First-principles data

| Formula | Symmetry | System | Functional | Remark | Result |
|---|---|---|---|---|---|
| Ta5Al3 | Fmmm | Hf substituting for Ta (14-fold site), 1 in 20 | PET-OMat-S (machine-learned potential) | - | ΔE_sub 0.18 eV |
| TaHfS2Te2 | No. 156 | point defect Hf_Ta^×, 24 atoms/cell | HSE06+D3(BJ) | - | near-Fermi-level density of states (DOS, window half-width ≈ 0.4 eV) 0.326 states/eV per atom |
| AlCuPt2 | No. 123 | point defect Ga_Cu, 1-in-8 replacement | rev-vdW-DF2 | - | near-Fermi-level density of states (DOS, window half-width ≈ 0.4 eV) 0.217 states/eV per atom |
| RhNbBaAs2 | No. 119 | - | PBEsol | without LO-TO splitting | highest Γ-point phonon frequency 262 cm^-1 |